Computed values

- In4PN2Sb in Pm: HSE12s volume 21.3 Å3/atom